At the HSE06 hybrid DFT level, Ir at the Ga position (IrGa) in wurtzite gallium nitride (space group P6_3mc) (charge 0, spin 1, about Cs symmetry, nucleus: Ga with 4 N at 1.93 to 1.95 Å, 3.15 Å from the atom with the most spin, mean of 2 alike) (remark: the isotropic part lacks core polarization) shows a gallium-69 hyperfine parameter along the principal axis of weakest coupling of 5.57 MHz, a middle principal value of A(⁶⁹Ga) by magnitude of 8.19 MHz and a ⁶⁹Ga A-tensor eigenvalue of largest magnitude of 9.50 MHz.
At the HSE06 hybrid DFT level, Li on Ga's site next to Zr on Ga's site in β-Ga2O3 (space group C2/m) (charge 0, spin 1/2, on the Ga site with 4 O at a mean 1.84 Å and the Ga site with 6 O at a mean 2.00 Å, about C1 symmetry, nucleus: Ga with 4 O at 1.83 to 1.86 Å, 3.28 Å from the atom with the most spin) (remark: the isotropic part lacks core polarization) shows a gallium-69 hyperfine parameter along the principal axis of weakest coupling of -15.3 MHz, a middle principal value of A(⁶⁹Ga) by magnitude of -16.8 MHz and a ⁶⁹Ga A-tensor eigenvalue of largest magnitude of -17.0 MHz.